| Formula | Space group | Case | Method | Remark | Result |
|---|---|---|---|---|---|
| SiO$_{2}$(101) (α-cristobalite, 4.9 single silanols/nm²) | - | band of the Si-O stretch of OH bonded to Si (mixed with the bend of OH bonded to Si; motion of the slab's own bonds; 8 modes per cell) at the reacting site before the step O-H* + SiMe3Cl → O-SiMe2Cl* + CH4, 1.6 nm² cell | PBEsol | - | ⟨d⟩ of the stretching bonds 1.641 angstrom |
| an adlayer of atomic C on Al-terminated Ni2Al3(10-11) | - | 1.21 nm² cell | rev-vdW-DF2 | lies above a mixture of thinner and denser layers in rev-vdW-DF2 | surface work function at 5.0 adsorbates/nm² 4.91 eV; average Bader charge per adsorbate at a coverage of 5.0 nm⁻² -2.73 e |
| amorphous 1:1:4 indium-gallium-zinc oxide | - | O atom (bonded to 4 Zn; 3.11 Å from the defect) at an O vacancy with one H 3.4 Å away (charge -1; as H on metal; the missing O was bonded to 1 Ga and 2 Zn; the metals nearest to the vacant site are Zn at 1.6 Å, Zn at 1.7 Å, Zn at 2.1 Å, Zn at 2.2 Å and Zn at 3.3 Å) | r2SCAN | such values missed their lab check; a learned potential made the glass; it may ionize in a larger cell; metals trap two of the electrons, and in HSE06 such forms are almost never as stable as charge +1; includes a lasting rearrangement of the glass | ¹⁷O quadrupolar coupling constant C_Q 3.31 MHz; η$_{Q}$ 0.72 |
| 6-atom Bi cluster on the bare ZrN(100) surface | - | lowest form found, unreacted with the surface | r2SCAN+rVV10 | this method missed its lab check; the program warned about an electronic state; the flat form isn't level | E$_{detach}$ (one atom to an isolated adatom) -0.14 eV |
| Pd2Si | P-62m | Mo migration by the vacancy mechanism, on Pd's site, paired with a vacancy of Pd | optB86b-vdW on r2SCAN geometries | not checked against measurements; activation energies built on it missed their lab check | migration energy along [001] 1.50 eV; upper bound on the barrier to 3D long-range migration, E$_{m}$ 1.73 eV; highest transition-state energy among the impurity hops, referenced to the ground-state impurity–vacancy complex 1.50 eV |
| beta-Ga$_{2}$O$_{3}$ | - | interstitial copper, charge +1 | PBEsol (partly with r2SCAN force constants) + T-matrix | not checked against measurements; the defect's scattering is probably a little low; a charged defect's resonance can depend on the cell's size | lowest resonance frequency of phonon scattering from scattering phase shifts, sharp and broad resonances alike 1.9 THz |
| bare (111)-oriented copper surface | - | N atom (bonded to 2 C and Si) of intact adsorbed SiH2(NMe2)2, coverage 1.14 per nm² | RPBE ΔSCF on r2SCAN+rVV10 geometries | not checked against measurements; the hole is probably overscreened in this small cell | core-level N 1s binding-energy shift (relative to N bonded to 2 C and Si in gaseous SiH2(NMe2)2, after adding the adsorbate-free surface's work function) -0.64 eV |
| bare ($\bar{1}$11) surface of monoclinic HfO$_{2}$ | - | F atom (in F5W; bonded to W, and to Hf of the surface; F-W 2.13 Å, F-surface Hf 2.17 Å) of the adsorbed product of the step WF6 → WF5* + F*, coverage 0.76 per nm² | r2SCAN ΔSCF on r2SCAN+rVV10 geometries | not checked against measurements; the product may have lower forms | F 1s core-electron binding energy shift (ΔCEBE) relative to F bound to W in an isolated WF$_{6}$ molecule -3.01 eV; initial-state contribution to the fluorine 1s chemical shift from fluorine bonded to tungsten in WF$_{6}$ vapour -1.66 eV; final-state contribution to the F 1s core-level shift relative to F bonded to W in gas-phase WF$_{6}$ -1.35 eV |
| MoO$_{2}$Cl$_{2}$* → MoOCl$_{2}$* + O* on Mo(321) precovered with 12.6 NH/nm² | - | 1.11 nm² cell | harmonic transition-state theory on r2SCAN+rVV10//rev-vdW-DF2 | the same calculation in rev-vdW-DF2 missed its lab check on clean surfaces' barriers; a bond is so stretched that an adsorbate may be little more than its pieces; it may split as it lands; the barrier may be far too high, as the path may not begin at the reactant's lowest pose; the layer rearranges into a higher form than its reference, and a lower one may exist; the barrier may be far too high, as the top wasn't joined to the reactant; no saddle, as the path falls straight to the products; may be too fast, as any rise to the separated fragments isn't counted | log10 of the forward rate constant in s⁻¹ at 200 °C 5.8; log10 of the forward rate constant in s⁻¹ at 300 °C 7.0; log10 of the forward rate constant in s⁻¹ at 400 °C 7.8 |
| In-Zn-O in the amorphous phase (In:Zn at. ratio 2:1) | - | In atom (neighbours O at 2.08, 2.12, 2.13, 2.19 and 2.28 Å; nearest metal In at 3.29 Å; 4.27 Å from the defect) at an O vacancy with one H 2.6 Å away (charge 0; as H on metal; the missing O was bonded to 3 In and 1 Zn; the metals nearest to the vacant site are In at 1.8 Å, Zn at 1.9 Å, In at 2.2 Å, In at 2.7 Å and In at 3.4 Å) | r2SCAN | a learned potential made the glass; the structure isn't a minimum in HSE06; it may ionize in a larger cell; this form is never the stable one in HSE06 | atomic s spin population ρ$_{s}$ in the PAW sphere 0.004 electrons; α minus β p-electron population in the atom's PAW sphere 0.001 electrons; atomic d spin population ρ$_{d}$ within the PAW radius 0.000 electrons |
| the reactant complex of the gas-phase protolysis Ti(OH)Cl3 + H2O → Ti(OH)2Cl2 + HCl | - | singlet | ωB97X-D3(BJ) | - | entropy difference ΔS vs. free reactants (298 K, 1 bar) -147.8 J/(mol K); Hirshfeld group charge Q of the atoms originating from the first reactant -0.18 e |
| SiC | P63mc | Mg on Si's site at the Si core of the Frank partial of vacancy type, 4H polytype, Burgers vector 1/4[0001], line along ⟨11-20⟩, fault plane (0001), lowest core structure found, one defect per 12.3 Å of line | HSE06 on r2SCAN geometries | the same calculation in r2SCAN missed its lab check in Si; the clean core has a lower form, which was corrected for; the core shifts or is rebuilt, so it depends on the defects' spacing | defect–dislocation binding energy at midgap E$_{F}$, q = 0 at the core and q = -2 in the bulk, positive for attraction 2.92 eV; dislocation binding energy of the defect with charge +1, positive if attractive 4.89 eV; dislocation binding energy of the defect with charge 0, positive if attractive 4.24 eV; dislocation binding energy of the defect with charge -1, positive if attractive 3.20 eV; dislocation binding energy of the defect with charge -2, positive if attractive 2.18 eV |
| amorphous phase of Y$_{2}$Si$_{2}$O$_{7}$ | - | one Ar atom, at one cell's lowest site, centred 2.46 Å from the nearest atom of the undisturbed glass, closest contact Ar to O 2.72 Å | r2SCAN on r2SCAN+rVV10 geometries | not checked against measurements; a learned potential made the glass; bonds of the glass change | binding energy of the dissolved species in the host (free gas as zero, negative if bound) 1.00 eV |
| GaN(10-10), with one NH2 on each top Ga and one H on each top N, after replacing 6.1 NH2 per nm² by F | - | reaction NH2(surface) + HF(g) → F(surface) + NH3(g), 0.99 nm² cell | r2SCAN+rVV10 | not checked against measurements | avg. reaction energy, zero to current coverage -0.73 eV; average ΔE of reaction over the coverage range from 4.1 per nm² to the present coverage -0.45 eV |
| amorphous 3:1:2 indium-gallium-zinc oxide | - | O atom (bonded to 2 In and 1 Ga; 3.80 Å from the defect) at an O vacancy with one H 4.0 Å away (charge -1; as H on metal; the missing O was bonded to 2 In and 2 Zn; the metals nearest to the vacant site are In at 1.3 Å, In at 1.7 Å, In at 2.8 Å, Zn at 3.8 Å and Ga at 3.8 Å) | r2SCAN | not checked against measurements; a learned potential made the glass; metals trap two of the electrons, and in HSE06 such forms are almost never as stable as charge +1; without the cell's charged background, about 0.2 eV higher per unit of positive charge; with the core hole its sign may differ | initial-state O 1s core-level binding energy shift relative to the O average in the defect-free film -0.43 eV; initial-state O 1s core-level binding energy shift relative to the same atom in the defect-free structure -0.45 eV |
| scandium aluminum nitride (ScAl$_{7}$N$_{8}$) | Cm, No. 8 | silver incorporated on the aluminum sublattice, an ordered alloy, on the 2a site with 4 N neighbours at a mean 1.91 Å, with the pure elements as reservoirs | r2SCAN with HSE06 band edges | not checked against measurements | defect formation energy E^f for a mid-gap Fermi level 6.69 eV; stable charge state q at midgap E$_{F}$ -2 e |